Formula	Symmetry	Case	Method	Result	experimental value
SrMgLiSi$_{2}$	P4$_{2}$/mmc	-	TM	DOS within ~0.2 eV of E$_{F}$ 0.243 states/eV per atom	-
Sn$_{3}$Ge$_{2}$Pb$_{7}$	P3m1	-	GGA-PBEsol	theoretical E$_{g}$ 0.00 eV	-
HfZrSn2S8	C2/m	-2.4% biaxial strain in the (001) plane	SevenNet-l3i5 (machine-learned potential)	strain energy 7.196 meV atom⁻¹; average in-plane stress (tensile positive) -2.093 GPa	-
monoclinic WO$_{3}$	P2$_{1}$/c	under biaxial strain of +1.5% in the (010) plane	rev-vdW-DF2	theoretical E$_{g}$ 1.24 eV	WO3 (P21/c): band gap 2.8 eV (n-type)